Within HSE06 on r2SCAN geometries, the 24 In atoms in amorphous In-Ga-Zn oxide (In:Ga:Zn = 2:1:3) (defect-free, quenched sample 6) (remark: such values missed their lab check, which had only other elements; a learned potential made the glass) is found to have a mean absolute ¹¹⁵In quadrupolar coupling constant C_Q over all sites of 215 MHz, a mean absolute ¹¹⁵In quadrupolar coupling constant C_Q over the 7 sites coordinated by 5 O atoms of 236 MHz and a mean absolute ¹¹⁵In quadrupolar coupling constant C_Q over the 16 sites coordinated by 6 O atoms of 196 MHz.

The 48 In atoms in amorphous indium-gallium oxide (2:1 In:Ga) (no defects, quench #6) was studied in HSE06 on r2SCAN geometries (remark: such values missed their lab check, which had only other elements; a learned potential made the glass), where its mean absolute ¹¹⁵In quadrupolar coupling constant C_Q over all sites equals 215 MHz, its mean absolute ¹¹⁵In quadrupolar coupling constant C_Q over the 20 sites coordinated by 5 O atoms equals 217 MHz and its mean absolute ¹¹⁵In quadrupolar coupling constant C_Q over the 26 sites coordinated by 6 O atoms equals 216 MHz.

The 18 In atoms in amorphous indium-zinc oxide (1:3 In:Zn) (no defects, quench #6) was studied in r2SCAN (remark: such values missed their lab check, which had only other elements; a learned potential made the glass), where its mean absolute ¹¹⁵In quadrupolar coupling constant C_Q over all sites equals 185 MHz, its mean absolute ¹¹⁵In quadrupolar coupling constant C_Q over the 9 sites coordinated by 5 O atoms equals 159 MHz and its mean absolute ¹¹⁵In quadrupolar coupling constant C_Q over the 8 sites coordinated by 6 O atoms equals 201 MHz.

The 36 In atoms in amorphous In-Ga-Zn oxide (In:Ga:Zn = 3:2:1) (defect-free, quenched sample 6) was studied in r2SCAN (remark: such values missed their lab check, which had only other elements; a learned potential made the glass), where its mean absolute ¹¹⁵In quadrupolar coupling constant C_Q over all sites equals 188 MHz, its mean absolute ¹¹⁵In quadrupolar coupling constant C_Q over the 19 sites coordinated by 5 O atoms equals 183 MHz and its mean absolute ¹¹⁵In quadrupolar coupling constant C_Q over the 16 sites coordinated by 6 O atoms equals 194 MHz.

Within r2SCAN, the 24 In atoms in amorphous indium-gallium oxide (1:2 In:Ga) (no defects, quench #7) (remark: such values missed their lab check, which had only other elements; a learned potential made the glass) is found to have a mean absolute ¹¹⁵In quadrupolar coupling constant C_Q over all sites of 240 MHz, a mean absolute ¹¹⁵In quadrupolar coupling constant C_Q over the 9 sites coordinated by 5 O atoms of 240 MHz and a mean absolute ¹¹⁵In quadrupolar coupling constant C_Q over the 13 sites coordinated by 6 O atoms of 235 MHz.

The 7 In atoms in a-In–Ga–Zn–O with cation ratio In:Ga:Zn = 1:3:6 (no defects, quench #7) was studied in r2SCAN (remark: such values missed their lab check, which had only other elements; a learned potential made the glass), where its mean absolute ¹¹⁵In quadrupolar coupling constant C_Q over all sites equals 181 MHz and its mean absolute ¹¹⁵In quadrupolar coupling constant C_Q over the 4 sites coordinated by 5 O atoms equals 156 MHz.

Within r2SCAN, the 36 In atoms in a-In–Ga–Zn–O with cation ratio In:Ga:Zn = 2:1:1 (no defects, quench #8) (remark: such values missed their lab check, which had only other elements; a learned potential made the glass) is found to have a mean absolute ¹¹⁵In quadrupolar coupling constant C_Q over all sites of 183 MHz, a mean absolute ¹¹⁵In quadrupolar coupling constant C_Q over the 8 sites coordinated by 5 O atoms of 187 MHz and a mean absolute ¹¹⁵In quadrupolar coupling constant C_Q over the 25 sites coordinated by 6 O atoms of 179 MHz.